Relaxed structures from a DFT study of the reaction O-H* + O-MoCl4* → (O)2MoCl3* + HCl (later ligand exchange; following O-H* + MoCl5 → O-MoCl4* + HCl; the grafted Mo is bonded to one O of the surface) on hydroxylated α-Al2O3(0001), with 15.3 bridging OH per nm²

They can include metastable forms and reference structures, such as a clean host or a free molecule. Learned potentials proposed many of the starting structures, and made any amorphous part.

A slab (Al49Cl3H19MoO84, net moment 1 μB), relaxed in r2SCAN+rVV10 with the first 35 atoms held:
156
Lattice="12.5758 0 0 -6.2879 10.891 0 0 0 22.5" pbc="T T F"
Al 0.001 0 6
Al 8.085 1.556 6
Al 3.594 3.112 6
Al -0.897 4.668 6
Al 7.187 6.224 6
Al 2.696 7.78 6
Al -1.796 9.335 6
O 11.002 0.59 6.137
O 1.299 1.069 6.137
O 3.871 1.453 6.137
O 6.511 2.146 6.137
O 9.383 2.625 6.137
O -0.621 3.009 6.137
O 2.019 3.702 6.137
O 4.892 4.181 6.137
O 7.464 4.565 6.137
O -2.472 5.258 6.137
O 0.401 5.737 6.137
O 2.972 6.121 6.137
O 5.612 6.814 6.137
O -4.091 7.293 6.137
O -1.519 7.677 6.137
O 1.121 8.369 6.137
O 3.994 8.848 6.137
O 6.565 9.233 6.137
O -3.37 9.925 6.137
O -0.498 10.404 6.137
O 2.074 10.788 6.137
Al 5.39 1.038 7.002
Al 0.899 2.594 7.002
Al 8.984 4.149 7.002
Al 4.492 5.705 7.002
Al 0.001 7.261 7.002
Al -4.49 8.817 7.002
Al 3.594 10.373 7.002
Al 2.695 0.521 7.28
Al 10.78 2.077 7.281
Al 6.29 3.629 7.281
Al 1.796 5.187 7.284
Al -2.692 6.741 7.281
Al 5.388 8.298 7.279
Al 0.899 9.854 7.28
O 4.274 0.065 8.278
O 6.791 0.562 8.275
O 9.598 0.932 8.276
O -0.209 1.62 8.282
O 2.298 2.113 8.284
O 5.11 2.493 8.273
O 7.871 3.179 8.278
O 10.384 3.67 8.275
O 0.617 4.043 8.279
O 3.377 4.736 8.284
O 5.887 5.233 8.283
O 8.7 5.604 8.276
O -1.114 6.29 8.282
O 1.4 6.781 8.278
O 4.209 7.156 8.285
O 6.966 7.843 8.283
O -3.096 8.337 8.28
O -0.287 8.708 8.278
O 2.476 9.402 8.276
O 4.993 9.889 8.276
O -4.78 10.265 8.279
Al 7.19 6.219 9.139
Al 2.689 7.78 9.148
Al -1.793 9.334 9.146
Al 6.282 10.888 9.143
Al 8.089 1.559 9.156
Al 3.601 3.117 9.154
Al -0.896 4.664 9.158
Al 5.406 1.037 9.604
Al 0.897 2.594 9.617
Al 8.988 4.146 9.614
Al 4.487 5.709 9.623
Al -0.009 7.257 9.62
Al -4.497 8.812 9.607
Al 3.584 10.382 9.608
O 11.197 0.482 10.442
O 3.885 1.694 10.436
O 7.449 4.785 10.444
O 3.794 8.742 10.448
O -0.678 10.288 10.446
O 8.359 0.122 10.461
O 1.126 0.933 10.48
O 6.697 2.035 10.465
O 9.202 2.517 10.464
O -0.618 3.229 10.462
O 2.204 3.584 10.476
O 4.705 4.083 10.477
O -2.284 5.147 10.456
O 0.219 5.629 10.465
O 2.974 6.345 10.479
O 5.791 6.718 10.506
O 8.282 7.193 10.475
O -1.541 7.901 10.476
O 1.298 8.255 10.465
O 6.566 9.436 10.479
O -3.201 9.816 10.458
Al 2.748 0.541 11.31
Al 10.791 2.074 11.397
Al 6.283 3.622 11.398
Al 1.793 5.183 11.409
Al -2.699 6.737 11.415
Al 5.349 8.322 11.367
Al 0.901 9.855 11.402
Al 12.552 0.011 11.713
Al 8.071 1.577 11.73
Al 3.559 3.124 11.743
Al -0.922 4.699 11.732
Al 7.195 6.204 11.689
Al 2.66 7.793 11.718
Al -1.795 9.34 11.714
O 8.725 5.756 12.522
O 5.125 9.78 12.542
O -2.221 10.889 12.523
O 6.93 0.451 12.596
H 4.808 0.616 12.631
O 9.614 1.097 12.559
O -0.408 1.518 12.611
O 2.419 1.938 12.564
O 5.105 2.658 12.568
O 7.659 3.102 12.616
O -2.043 3.552 12.595
O 0.616 4.215 12.573
O 3.156 4.636 12.645
O 6.059 5.128 12.627
O -1.338 6.226 12.607
O 1.546 6.669 12.609
O 4.21 7.375 12.628
O -2.992 8.287 12.639
O -0.277 8.883 12.568
O 2.278 9.322 12.613
H 3.02 9.95 12.623
H 0.343 2.132 12.669
H 8.411 3.718 12.653
H 3.914 5.239 12.711
H -0.61 6.862 12.689
O 6.817 7.751 12.716
O -4.792 10.313 12.695
H 2.68 1.622 13.434
H 7.245 0.187 13.463
H 9.807 1.279 13.479
H 5.273 2.854 13.49
H -1.726 3.314 13.469
H 0.778 4.435 13.491
H 6.456 4.837 13.455
H 8.863 5.981 13.454
H 1.887 6.416 13.469
H 6.295 7.415 13.459
H 4.189 7.832 13.475
H -0.189 9.073 13.503
H 5.345 9.706 13.492
Mo -4.292 8.996 13.819
Cl 8.216 6.997 15.193
Cl 6.378 9.644 15.259
Cl -2.823 9.919 15.309

A slab (Al49Cl3H19MoO84, net moment 1 μB), relaxed in r2SCAN+rVV10 with the first 35 atoms held:
156
Lattice="12.5758 0 0 -6.2879 10.891 0 0 0 22.5" pbc="T T F"
Al 0.001 0 6
Al 8.085 1.556 6
Al 3.594 3.112 6
Al -0.897 4.668 6
Al 7.187 6.224 6
Al 2.696 7.78 6
Al -1.796 9.335 6
O 11.002 0.59 6.137
O 1.299 1.069 6.137
O 3.871 1.453 6.137
O 6.511 2.146 6.137
O 9.383 2.625 6.137
O -0.621 3.009 6.137
O 2.019 3.702 6.137
O 4.892 4.181 6.137
O 7.464 4.565 6.137
O -2.472 5.258 6.137
O 0.401 5.737 6.137
O 2.972 6.121 6.137
O 5.612 6.814 6.137
O -4.091 7.293 6.137
O -1.519 7.677 6.137
O 1.121 8.369 6.137
O 3.994 8.848 6.137
O 6.565 9.233 6.137
O -3.37 9.925 6.137
O -0.498 10.404 6.137
O 2.074 10.788 6.137
Al 5.39 1.038 7.002
Al 0.899 2.594 7.002
Al 8.984 4.149 7.002
Al 4.492 5.705 7.002
Al 0.001 7.261 7.002
Al -4.49 8.817 7.002
Al 3.594 10.373 7.002
Al 2.696 0.522 7.281
Al 10.779 2.072 7.28
Al 6.287 3.63 7.282
Al 1.801 5.186 7.281
Al -2.696 6.744 7.276
Al 5.389 8.299 7.282
Al 0.901 9.855 7.282
O 4.271 0.069 8.282
O 6.786 0.559 8.279
O 9.595 0.932 8.276
O -0.214 1.624 8.28
O 2.299 2.117 8.281
O 5.106 2.49 8.28
O 7.867 3.177 8.283
O 10.382 3.667 8.271
O 0.62 4.046 8.277
O 3.379 4.732 8.283
O 5.892 5.222 8.278
O 8.698 5.603 8.282
O -1.114 6.288 8.281
O 1.398 6.78 8.279
O 4.209 7.154 8.279
O 6.972 7.847 8.279
O -3.09 8.343 8.278
O -0.285 8.709 8.28
O 2.478 9.399 8.277
O 4.992 9.896 8.274
O -4.774 10.272 8.281
Al -0.89 4.655 9.133
Al -1.793 9.346 9.148
Al 12.569 0.004 9.155
Al 8.084 1.548 9.16
Al 3.598 3.112 9.161
Al 7.175 6.221 9.152
Al 2.7 7.779 9.155
Al 5.391 1.045 9.622
Al 0.905 2.59 9.619
Al 8.969 4.126 9.601
Al 4.489 5.704 9.622
Al 0.015 7.263 9.603
Al -4.503 8.844 9.601
Al 3.588 10.375 9.614
O -2.28 5.133 10.432
O 8.356 0.119 10.464
O 11.186 0.481 10.462
O 1.118 0.961 10.472
O 3.871 1.68 10.469
O 6.696 2.042 10.474
O 9.197 2.509 10.457
O -0.622 3.231 10.457
O 2.204 3.594 10.475
O 4.716 4.081 10.478
O 7.488 4.803 10.486
O 0.203 5.635 10.479
O 2.966 6.343 10.466
O 5.808 6.697 10.461
O 8.303 7.211 10.452
O -1.533 7.894 10.456
O 1.307 8.258 10.459
O 3.806 8.74 10.456
O 6.557 9.464 10.453
O -3.185 9.8 10.488
O -0.686 10.292 10.459
Al -2.703 6.709 11.202
Al 2.701 0.523 11.403
Al 10.776 2.066 11.402
Al 6.303 3.643 11.419
Al 1.803 5.186 11.412
Al 5.38 8.297 11.376
Al 0.907 9.851 11.406
Al 12.555 0.022 11.729
Al 8.059 1.57 11.735
Al 3.58 3.136 11.738
Al -0.907 4.661 11.701
Al 7.194 6.264 11.748
Al 2.672 7.8 11.729
Al -1.797 9.367 11.732
O 10.491 3.584 12.536
O -0.264 8.866 12.528
O 6.92 0.443 12.596
O 9.603 1.107 12.569
O -0.43 1.542 12.621
O 2.444 2.001 12.608
O 5.122 2.677 12.583
O 7.675 3.098 12.63
O 0.605 4.229 12.581
O 3.166 4.657 12.632
O 6.091 5.133 12.633
O 8.778 5.937 12.63
O -1.314 6.265 12.592
O 1.522 6.679 12.594
H -0.547 6.882 12.598
O 4.214 7.314 12.555
O 6.748 7.803 12.573
H 7.425 8.494 12.637
O 2.278 9.321 12.619
O 5.123 9.787 12.59
O -4.764 10.409 12.571
O -2.225 10.874 12.621
H 4.823 0.586 12.683
H 0.311 2.166 12.674
H 8.451 3.68 12.672
H 3.904 5.288 12.67
H 3.032 9.934 12.653
O -2.856 8.22 12.755
H 7.213 0.165 13.467
H 9.788 1.311 13.486
H 2.785 1.739 13.467
H 5.286 2.905 13.498
H -1.916 3.474 13.477
H 0.736 4.424 13.509
H 6.452 4.898 13.493
H 1.811 6.452 13.481
H 4.411 7.513 13.471
H -0.197 8.943 13.488
H 5.445 9.524 13.455
H -4.585 10.611 13.49
Mo -2.86 6.912 14.017
Cl -2.07 5.052 15.222
Cl -1.431 8.308 15.349
Cl 7.943 7.245 15.412
